Calculated properties

[PBEsol] TbCuSb2 [P4/nmm], (100) surface, 4.3 Å film: ⟨dNN⟩ = 2.741 angstrom, film thickness (nucleus to nucleus) = 3.307 angstrom, min. internuclear distance = 2.576 angstrom